Simulation summary

SrCaAsI (space group Pmm2, No. 25) by rev-vdW-DF2 → effective mass of electrons 0.25 m_0
InAlO₃ (space group R32, No. 155) by DFT-PBE → effective mass of electrons 0.25 m_0
ZnSnO₃ (space group Ibam, No. 72) by DFT-PBE → effective mass of electrons 0.29 m_0
Sn₃CO₈ (space group C2, No. 5) by DFT-PBEsol → effective mass of electrons 0.32 m_0
HfSnSi₂O₈ (space group P2, No. 3), +2% biaxial strain in the (010) plane, other dimensions held by DFT-PBE → effective mass of electrons 0.44 m_0
LaYSc₂O₆ (space group P3m1, No. 156) by DFT-PBE → effective mass of electrons 1.08 m_0
GeC₂O₆ (space group C222, No. 21) by DFT-PBEsol → effective mass of electrons 0.76 m_0
ScAl5N6 (space group C2/m), -2% uniaxial strain along [010] by DFT-PBEsol → effective mass of electrons 0.46 m_0
CuAlW₂O₈ (space group P2, No. 3) by DFT (LDA) → effective mass of electrons 1.97 m_0
TlAlF₄ (space group I4/mcm, No. 140), -0.75% biaxial strain in the (110) plane by DFT-PBE → effective mass of electrons 0.53 m_0
SiGe (space group P21/m), -1% biaxial strain in the (001) plane by GFN1-xTB (tight binding) (remark: doubtful: the gap is so narrow that the bands may be inverted) → effective mass of electrons 0.39 m_0
Zr₃Si₃N₈ (space group R3, No. 146) by DFT-PBEsol (remark: doubtful) → effective mass of electrons 1.06 m_0
FeAsS (space group P2₁/c, No. 14), +2% biaxial strain in the (100) plane by DFT-PBE (remark: doubtful) → effective mass of electrons 3.06 m_0
KLaTi₂O₆ (space group Amm2, No. 38), +2.25% shear strain between [100] and [001] by DFT-PBE → effective mass of electrons 1.01 m_0
InGaZnO₄ (space group R3m, No. 160), +0.8% biaxial strain in the (0001) plane by DFT-PBE → effective mass of electrons 0.18 m_0 [experiment: unstrained InGaZnO4 (amorphous): electron mass 0.34 m_e]
Cs₂Al₂Br₃Cl₃ (space group Fmm2, No. 42), on the lattice of Cs2Tl2Br3Cl3 by DFT-PBEsol (remark: doubtful: a control may not isolate what it is meant to, or may not be quite as described) → effective mass of electrons 0.49 m_0
Sr₂HfSnO₆ (space group Fm3̄m, No. 225), at 4.5 GPa by DFT-r2SCAN → effective mass of electrons 0.37 m_0
LiNbO₂S (space group Cc, No. 9) by DFT-PBE (remark: doubtful) → effective mass of electrons 1.09 m_0
rutile SnO₂ (space group P4₂/mnm, No. 136), at 8 GPa by DFT-PBE → effective mass of electrons 0.15 m_0 [experiment: SnO2 (P42/mnm) at ambient pressure: electron mass 0.3 m_e (density-of-states)]
YAl₃N₄ (space group P3m1, No. 156) by DFT-PBEsol → effective mass of electrons 0.31 m_0
YGa₂InN₄ (space group P2/m, No. 10) by DFT-PBE → effective mass of electrons 0.15 m_0
ferroelectric orthorhombic ZrO₂ by DFT (LDA) (remark: doubtful) → effective mass of electrons 1.93 m_0
β-NaFeO2-type ZnGeN₂, +1.5% biaxial strain in the (001) plane by DFT-PBEsol → effective mass of electrons 0.17 m_0
Cs₂FeGaS₄ (space group C2, No. 5), +3% biaxial strain in the (001) plane by DFT-PBE (remark: doubtful) → effective mass of electrons 4.10 m_0
ScBiAl2O6 (space group R3) by DFT-PBE → effective mass of electrons 0.64 m_0
NaAgO (space group I4/mmm) by DFT-r2SCAN → effective mass of electrons 0.58 m_0
Na₂SiO₃ (space group Cmc2₁, No. 36), -1.2% biaxial strain in the (010) plane by GLLB-SC → effective mass of electrons 0.54 m_0
BiTeF (space group P6₃mc, No. 186) by DFT (LDA) → effective mass of electrons 0.26 m_0
LaScO₃ (space group P3m1, No. 156) by WC → effective mass of electrons 1.02 m_0
ScAlO₃ (space group R3c, No. 161) by revPBE → effective mass of electrons 3.20 m_0
Cs₂Ni₃P₂I₂ (space group Fmm2, No. 42), +1% biaxial strain in the (100) plane by DFT-PBEsol → effective mass of electrons 0.78 m_0
zincblende CuI, +2% biaxial strain in the (111) plane by DFT-PBE → effective mass of electrons 0.15 m_0 [experiment: unstrained CuI (γ, zincblende, F-43m): electron mass 0.3 m_e]